Simulation summary

formula; space group; functional; computed energy band gap [eV]
Mg5TeS4; I4/mmm; HSE06; 2.39